Relaxed structures from a DFT study of N on O's site next to N on O's site in InGaZnO4 (P2/m); Ga and Zn ordered in rows, on the O site with 2 Ga and 2 Zn at a mean 1.99 Å and the O site with 2 Ga and 2 Zn at a mean 1.99 Å

They can include metastable forms, forms that only their symmetry keeps from distorting, and reference structures, such as a clean host or a free molecule. Many lattices were held, and may come from another functional. Learned potentials proposed many of the starting structures, and made any amorphous part.

A supercell with the defect (24 Ga, 24 In, 2 N, 94 O and 24 Zn atoms, charge +1, net moment 1 μB), relaxed in HSE06:
168
Lattice="-6.6269 -7.6318 8.5523 -6.6422 7.5823 -8.6074 -3.3892 -9.5682 -8.6349" pbc="T T T"
O -10.065 -1.994 -14.946
Ga -8.374 -2.9 -14.728
O -13.299 -5.782 -12.905
O -6.678 -5.79 -12.772
O -8.391 -2.897 -12.788
O -9.979 -5.773 -12.701
O -8.327 2.728 -12.739
O -11.639 -2.897 -12.648
O -10.085 -0.114 -12.565
In -11.665 -4.845 -11.718
In -8.341 -4.83 -11.69
In -6.702 -1.952 -11.707
In -8.336 0.896 -11.576
In -10.019 -2.017 -11.503
O -11.703 -6.766 -10.749
O -6.711 -3.875 -10.67
O -8.34 -6.728 -10.557
O -8.329 -1.033 -10.627
O -9.997 -3.929 -10.53
Ga -14.727 -6.596 -9.035
Zn -11.584 -6.712 -8.769
Ga -13.361 -9.576 -8.66
Zn -6.658 -3.887 -8.685
Ga -6.714 -9.592 -8.619
Zn -3.379 -9.469 -8.583
Zn -4.93 -6.767 -8.578
Ga -8.332 -6.739 -8.616
Ga -9.991 -3.89 -8.579
Ga -11.672 -1.031 -8.554
Zn -8.312 -1.026 -8.638
Ga -5.031 -1.009 -8.609
Ga -6.658 1.859 -8.595
Ga -8.308 4.719 -8.609
O -13.298 -7.658 -8.455
O -6.719 -7.712 -8.428
O -8.378 -4.861 -8.392
O -10.047 -2.006 -8.441
O -6.703 3.739 -8.395
O -9.94 -7.654 -8.333
O -11.609 -4.796 -8.323
O -4.948 -4.82 -8.283
O -6.604 -1.955 -8.279
O -8.262 0.931 -8.302
N -15.547 -7.074 -6.795
O -13.412 -9.586 -6.499
O -6.751 -9.611 -6.459
O -10.037 -3.893 -6.46
O -11.686 -1.064 -6.467
O -8.327 4.687 -6.465
O -9.983 -9.544 -6.389
O -8.421 -6.753 -6.449
O -11.641 -6.694 -6.354
O -3.394 -3.908 -6.443
O -8.255 -0.983 -6.363
O -5.036 -1.021 -6.422
O -6.678 1.84 -6.445
O -5.062 -6.748 -6.327
O -13.268 -3.863 -6.324
O -6.595 -3.842 -6.322
O -9.901 1.876 -6.346
O -4.915 4.79 -6.291
Ga -8.37 -10.516 -6.203
Ga -10.029 -7.667 -6.166
Zn -13.43 -7.639 -6.204
Ga -11.646 -4.814 -6.162
Ga -8.274 0.905 -6.173
Zn -11.702 -10.519 -6.096
Zn -8.325 -4.814 -6.061
Ga -4.999 -4.83 -6.121
Ga -6.631 -1.954 -6.139
Zn -6.623 3.775 -6.054
Zn -5.1 -10.582 -6.019
Zn -6.777 -7.694 -6.012
Zn -9.971 -1.961 -6.033
Zn -3.342 -1.958 -6.038
Zn -4.98 0.915 -6.033
Ga -3.633 -7.81 -5.747
O -8.363 -10.478 -4.252
O -10.031 -13.373 -4.155
O -10.02 -7.679 -4.225
O -13.378 -7.643 -4.191
O -11.643 -4.81 -4.222
O -5.007 -4.847 -4.182
O -13.299 -1.939 -4.197
O -6.66 -1.946 -4.198
O -8.263 0.886 -4.232
O -11.65 -10.531 -4.111
O -8.313 -4.794 -4.076
O -9.954 -1.927 -4.061
O -3.298 -1.925 -4.054
O -11.605 0.882 -4.125
O -6.657 -7.64 -4.032
O -4.937 0.942 -4.047
In -8.342 -12.389 -3.28
In -11.676 -6.726 -3.152
In -13.306 -3.877 -3.151
In -9.905 1.848 -3.239
In -11.658 -12.455 -3.076
In -10.019 -9.576 -3.091
In -6.695 -9.561 -3.064
In -8.362 -6.711 -3.076
In -9.986 -3.852 -3.067
In -6.668 -3.843 -3.09
In -3.34 -3.85 -3.104
In -8.303 -0.995 -3.057
In -4.985 -0.985 -3.08
In -6.609 1.874 -3.071
In -11.631 -0.988 -3.044
In -1.665 -0.962 -2.996
In -3.295 1.887 -2.995
In -5.066 -6.686 -2.908
O -8.276 -14.291 -2.217
O -6.722 -11.509 -2.133
O -8.381 -8.633 -2.08
O -10.034 -5.78 -2.099
O -11.673 -2.913 -2.092
O -5.018 -2.91 -2.085
O -6.658 -0.043 -2.07
O -11.61 -14.395 -2.038
O -9.969 -11.51 -1.994
O -11.683 -8.617 -2.01
O -13.294 -5.766 -1.994
O -3.367 -5.721 -2.022
O -9.964 0.009 -1.965
O -5.062 -8.625 -1.877
O -6.708 -5.725 -1.915
O -8.311 -2.892 -1.949
O -1.672 -2.899 -1.949
O -3.328 -0.029 -1.925
Zn -6.618 -11.407 -0.156
Ga -9.986 -11.506 -0.053
Zn -8.348 -8.613 -0.093
Zn -9.991 -5.753 -0.114
Zn -11.629 -2.88 -0.109
Zn -5 -2.877 -0.113
Zn -6.646 -0.023 -0.086
Ga -6.698 -5.743 0.026
Zn -3.337 -5.725 -0.043
Ga -8.34 -2.884 -0.008
O -10.056 -9.627 0.145
O -8.295 -12.412 0.164
O -11.691 -6.766 0.156
O -5.07 -6.714 0.2
O -6.716 -3.854 0.217
O -8.376 -0.996 0.176
O -1.703 -0.975 0.178
O -6.644 -9.526 0.318
O -8.293 -6.679 0.298
O -9.935 -3.818 0.275
O -3.286 -3.775 0.32
O -11.577 -0.93 0.296
O -4.934 -0.946 0.313
N -9.44 -14.963 0.567
O -8.367 -2.883 2.132
O -8.268 -8.576 2.249
O -6.709 -5.77 2.155
O -9.908 -5.704 2.251
O -4.925 -2.831 2.294
Zn -8.339 -12.521 2.409
Ga -8.313 -6.697 2.448
Ga -3.299 -3.807 2.407
Ga -6.663 -9.557 2.462
Zn -4.992 -6.695 2.504
Ga -9.94 -3.829 2.462
Zn -6.659 -3.812 2.492
O -8.304 -6.704 4.399
In -6.636 -5.735 5.428
O -6.644 -7.567 6.592
